At the dielectric-dependent PBE0 level, a-Al0.9Tm0.1O1.5/4H-SiC (remark: a learned potential made the glass; 4f levels left out) shows a theoretical insulator gap of 6.97 eV. According to dielectric-dependent PBE0, a-Y0.6Hf0.4O1.7/GaN (remark: a learned potential made the glass) has a theoretical insulator gap of 6.00 eV.